When ordered CuGaTe1.5Se0.5 (C2) is calculated with DFT (r2SCAN), the temperature derivative of the energy gap at room temperature is -0.26 meV/K, the zero-point renormalization of the band gap is -39 meV, the ΔEg at room temperature relative to the static-lattice gap is -92 meV, the temperature-induced bandgap shift from 0 K to 300 K is -53 meV and the average high-frequency dielectric constant ε∞ is 11.20.

When mobile holes (h⁺) in Ag2 Bi1 S4 Sc1 (P2/m) is calculated with HSE06 + SOC, the absolute Seebeck coefficient S(T = 900 K) at doping level N = 1e+18 cm⁻³ is 635 μV K⁻¹, the absolute Seebeck coefficient S(T = 900 K) at doping level N = 1e+19 cm⁻³ is 442 μV K⁻¹, the absolute Seebeck coefficient S(T = 900 K) at doping level N = 1e+20 cm⁻³ is 265 μV K⁻¹ and the absolute Seebeck coefficient S(T = 900 K) at doping level N = 1e+21 cm⁻³ is 111 μV K⁻¹.